Calculated properties

HCHO(ads) on β-Mo<sub>2</sub>N(001) (Mo/N-term.) / detailed balance with unit sticking on RPBE//rev-vdW-DF2 (remark: the same calculation in rev-vdW-DF2 missed its lab check on binding energies) / log10 k<sub>des</sub> (s⁻¹) at 200 °C: 3.3 / log10 k<sub>des</sub> (s⁻¹) at 300 °C: 5.8 / log10 k<sub>des</sub> (s⁻¹) at 400 °C: 7.4